DFT results

- ordered Zr0.5Ti0.5Si2 (#22), under +4.5% shear between [100] and [010]: GGA-PBEsol electronic DOS in a window of about ±0.2 eV centered on the Fermi energy 0.354 states/eV per atom, strain energy per atom 9.933 meV per atom, shear stress 4.675 GPa
- Ru3RhCo2Al6 (Cm): GGA-PBEsol (remark: doubtful) electronic DOS in a window of about ±0.4 eV centered on the Fermi energy 0.473 states/eV per atom
- Mn3Ga (#6), (001)-plane biaxial strain: +0.75%: GGA-PBEsol lattice parameter a 4.988 angstrom, lattice parameter b 4.123 angstrom, c 5.240 angstrom, crystal density 8.216 g/cm3, average distance from each atom to its closest neighbor 2.447 angstrom, shortest Mn–neighbor distance in the first coordination shell 2.401 angstrom; vs measured: unstrained Mn3Ga (tetragonal, I4/mmm): density = 7184 kg/m³ (300 K, from X-ray cell)
- NbAlCoNi (#47): PET-OMat-S (machine-learned potential) (remark: without LO-TO splitting) highest optical phonon frequency at Γ 294 cm⁻¹